DFT results

crystal	space group	system	functional	remark	result	experiment
tetragonal W$_4$V$_5$Nb(110) surface	P4/mmm, #123	film 4.3 angstroms in thickness	MS-B86bl	-	density of electronic states g(E) within roughly 0.2 eV on either side of the Fermi level 1.476 states/eV per atom	-
LiNbO3-type ReLiO$_3$	-	neutral antisite Li on the Re sublattice, vs. pure elements, 40 atoms/cell	OFR2	doubtful: it includes the strain energy of another functional's geometry	formation enthalpy -1.79 eV	-
geikielite (TiMgO$_3$)	-	-	LC-ωPBE	-	calculated width of the largest electronic gap close to E$_F$ 10.78 eV; calculated HOMO-LUMO gap 10.78 eV	band gap = 3.7 eV (geikielite)
orthorhombic ZnNi$_2$V	Cmmm, #65	-	MS-PBEl	-	density of electronic states g(E) within roughly 0.4 eV on either side of the Fermi level 0.692 states/eV per atom	-
ordered W$_{0.2}$Mo$_{0.8}$S$_{0.8}$Se$_{1.2}$	-	sheet	MS1	doubtful	electron affinity (EA) 3.98 eV	-
tetragonal Pd$_3$Rh	I4/mmm, #139	-	DFT (LDA)	doubtful: the average over energy may be far from the value at the Fermi level itself, and can even change the other way	density of electronic states g(E) within roughly 0.2 eV on either side of the Fermi level 2.021 states/eV per atom	-
orthorhombic Hf$_5$C$_4$N	Immm, #71	-	DFT (r2SCAN)	-	E$_f$ -1.35 eV atom⁻¹	-
Ca4N2ClI	R-3m	(11-20) surface, 7.4 Å film	DFT (r2SCAN)	-	electron affinity (EA) 1.64 eV	-